Calculated properties

amorphous In-Ga-Zn-O (In:Ga:Zn = 3:2:1), O atom (bonded to 2 Ga and 1 Zn; 2.95 Å from the defect) at interstitial H (charge +1; as a hydroxyl; nearest metals Ga at 2.5 Å, In at 2.6 Å, In at 2.7 Å, In at 2.8 Å and In at 2.8 Å); LAK on r2SCAN geometries (remark: such values missed their lab check; a learned potential made the glass); ¹⁷O QCC (C_Q): 4.79 MHz
α-cristobalite SiO$_{2}$(101) slab terminated by 2.4 Me3SiO and 2.4 OH groups per nm² of surface, Ti atom (bonded to 4 F, and to O of the surface) of intact adsorbed TiF4, coverage = 0.61/nm2; r2SCAN ΔSCF on r2SCAN+rVV10 geometries (remark: not checked against measurements; one of several forms of this termination; less sure, as electrons probably drifted into a level that the hole pulls down; less sure for a transition metal in a compound); XPS chemical shift of Ti 2p3/2 vs. Ti bonded to 4 F in TiF$_{4}$(g): -2.73 eV; screening contribution to the Ti 2p3/2 binding energy shift with respect to Ti bound to 4 F atoms in gaseous TiF$_{4}$: -2.07 eV